First-principles data

orthorhombic GeSi2O6 [C222], (001) plane strained biaxially by -1.2%; DFT (PBEsol); maximum first-shell Si–neighbour separation r_max 1.618 Å; strain perpendicular to the (001) plane 1.475 %
orthorhombic SiGe7 [Pmm2], (001) plane strained biaxially by +0.5%; DFT (PBE); maximum first-shell Si–neighbour separation r_max 2.465 Å; strain perpendicular to the (001) plane -0.206 %
monoclinic GeSi7 [Cm], at p = 2 GPa; DFT (PBEsol); maximum first-shell Si–neighbour separation r_max 2.381 Å; volume change -2.083 %
orthorhombic NiTiSi [Pnma], -1.5% uniaxial strain parallel to [010]; DFT (PBE); maximum first-shell Si–neighbour separation r_max 2.627 Å; avg. transverse strain εT 0.486 %
monoclinic Ge3Si5 [Cm], (100) plane strained biaxially by +3%; r2SCAN meta-GGA; maximum first-shell Si–neighbour separation r_max 2.488 Å; strain perpendicular to the (100) plane -1.551 %
orthorhombic Co2MoHfSi2 [Pmc21], (001) plane strained biaxially by +0.75%; DFT (PBE); maximum first-shell Si–neighbour separation r_max 2.724 Å; strain perpendicular to the (001) plane -0.607 %
monoclinic NiFeSi2 [P21], +1% uniaxial strain parallel to [100]; DFT (PBE); maximum first-shell Si–neighbour separation r_max 2.825 Å; avg. transverse strain εT -0.282 %
monoclinic SnGeSi [Cm], (001) plane strained biaxially by -1.6%; DFT (PBE); maximum first-shell Si–neighbour separation r_max 2.615 Å; strain perpendicular to the (001) plane 0.990 %
monoclinic SiGe [P21/m], (001) plane strained biaxially by -2.4%; DFT (PBE); maximum first-shell Si–neighbour separation r_max 2.422 Å; strain perpendicular to the (001) plane 1.234 %
monoclinic Ni2PdPtSi4 [Pm], +2.25% uniaxial strain parallel to [010]; DFT (PBEsol); maximum first-shell Si–neighbour separation r_max 2.761 Å; avg. transverse strain εT -0.845 %
Ta7WC6Si2 [Cm], +0.8% uniaxial strain along [001]; DFT (PBE); maximum first-shell Si–neighbour separation r_max 2.608 Å; avg. transverse strain εT -0.260 %
orthorhombic silicon(IV) sulfide; PBE+D3(BJ); maximum first-shell Si–neighbour separation r_max 2.140 Å
NbWSi4 [Amm2], -1.2% biaxial strain in the (010) plane; r2SCAN meta-GGA; maximum first-shell Si–neighbour separation r_max 3.337 Å; strain perpendicular to the (010) plane 0.958 %
ZrTiSi4 [Amm2], -1.2% biaxial strain in the (100) plane; DFT-LDA; maximum first-shell Si–neighbour separation r_max 3.052 Å; strain perpendicular to the (100) plane 0.684 %
orthorhombic PbSn2Si [Pmm2]; DFT (PBE); maximum first-shell Si–neighbour separation r_max 2.753 Å
monoclinic Sn9Si7 [Cm], (001) plane strained biaxially by +3.6%; DFT (PBEsol); maximum first-shell Si–neighbour separation r_max 2.688 Å; strain perpendicular to the (001) plane -3.426 %